First-principles data

amorphous InGaZnO4 of low density (4.75 g/cm³), O atom (bonded to 2 In, 1 Ga and 1 Zn at 1.94 to 2.27 Å), defect-free, quenched sample 7 | LAK on r2SCAN geometries (remark: such values missed their lab check; a learned potential made the glass; the sign means little, as η is near 1) | ¹⁷O quadrupole coupling C_Q (eQV_zz/h): 2.52 MHz